Computed values

According to transition-state theory on rev-vdW-DF2//r2SCAN+rVV10, ZrCl4 adsorbed on a full inhibitor layer of aniline (bound by aniline + OH* → C6H6N* + H2O; 4.2 per nm²) on a-HfO2 (6.7 OH/nm²) (1.19 nm² cell, gas at 10 Pa) (remark: not checked against measurements; one patch of a glass that a learned potential made; with estimated vibrations) has a log10 of the equilibrium fractional coverage by the intact molecule, ignoring reactions (250 °C) of -9.8.

At the r2SCAN+rVV10 level, the reaction HfCl4 → HfCl3* + Cl* at a full inhibitor layer of butylsilane (bound by SiH3(nBu) → SiC4H10* + H2; 6.3 per nm²), less one molecule per cell, on clean Ru(0001) (1.57 nm² cell) (remark: the inhibitors move aside, over an unknown barrier; the reference layer relaxed to a lower form) shows a reacting Hf-Cl distance at the transition state of 3.35 Å, a reacting Hf-Ru distance at the transition state of 2.51 Å and a reacting Cl-Ru distance at the transition state of 2.92 Å.

At the optB88-vdW//r2SCAN+rVV10 level, tetrakis(dimethylamido)hafnium adsorbed on a full inhibitor layer of imidazole (bound by imidazole → C3H3N2* + ½ H2; 6.1 per nm²), less one molecule per cell, on clean W(110) (1.48 nm² cell) (remark: not checked against measurements; the inhibitors move aside, over an unknown barrier) shows a molecular adsorption energy (negative if bound) of -1.28 eV.

According to transition-state theory on optB88-vdW//r2SCAN+rVV10, dicarbonyl(cyclopentadienyl)(ethyl)ruthenium adsorbed on a full inhibitor layer of bis(dimethylamino)dimethylsilane (bound by SiMe2(NMe2)2 → SiC4H12N* + C2H6N*; 1.1 per nm²), less one molecule per cell, on bare TiN(100) (1.78 nm² cell) (remark: not checked against measurements; with estimated vibrations) has a Arrhenius activation energy of molecular desorption (250 °C) of 1.12 eV, a log10 of the rate constant of molecular desorption in s⁻¹ (150 °C) of 5.7, a log10 of the rate constant of molecular desorption in s⁻¹ (250 °C) of 8.3 and a log10 of the rate constant of molecular desorption in s⁻¹ (350 °C) of 10.0.

At the transition-state theory on optB88-vdW//r2SCAN+rVV10 level, the reaction C2F3O2* + H2 → CF3COOH + H* at a full inhibitor layer of CF3COOH (bound by CF3COOH + OH* → C2O2F3* + H2O; 3.4 per nm²) on amorphous SiO2 with 4.1 OH per nm² (1.45 nm² cell, gas at 10 Pa) (remark: r2SCAN+rVV10 missed its lab check on layers' densities and losses; one patch of a glass that a learned potential made; the loss may only thin the layer; the slab has a lower form) shows a log10 of the net rate per site in s⁻¹, ignoring competing reactions (150 °C) of -20.4, a log10 of the net rate per site in s⁻¹, ignoring competing reactions (250 °C) of -16.1, a log10 of the net rate per site in s⁻¹, ignoring competing reactions (350 °C) of -13.3 and a log10 of the net rate per site in s⁻¹, ignoring competing reactions (450 °C) of -11.2.

At the optB88-vdW//r2SCAN+rVV10 level, H2 adsorbed on a full inhibitor layer of 1-octanethiol (bound by OctSH + OH* → C8H17S* + H2O; 4.5 per nm²) on amorphous Al2O3 with 7.2 OH per nm² (1.11 nm² cell) (remark: r2SCAN+rVV10 missed its lab check on layers' densities and losses; one patch of a glass that a learned potential made; the slab has a lower form) shows a molecular adsorption energy (negative if bound) of -0.08 eV.

At the r2SCAN+rVV10 level, MoF6 adsorbed on Si0.5Ge0.5(100), with OH on each dimer's Si and H on its Ge, on alternate sides of the row (1.22 nm² cell) (remark: an electron probably moves on adsorption; one random arrangement of the alloy) shows a shortest distance from the molecule's F to the surface's H of 1.75 Å and an elongation of the molecule's most stretched Mo-F bond on adsorption of 6 %.

At the optB88-vdW//r2SCAN+rVV10 level, the reaction MoO2Cl2 → MoOCl2* + O* at a full inhibitor layer of CF3C2H4SH (bound by CF3C2H4SH → C3H4SF3* + ½ H2; 5.9 per nm²) on bare Mo(110) (1.54 nm² cell) (remark: not checked against measurements; the top may be a constrained point on the way into the layer) shows a transition-state energy (relative to the separated reactants) of 3.72 eV and a shift of the transition-state energy by the inhibitor (inhibited less uninhibited surface, each at its best site) of 8.35 eV.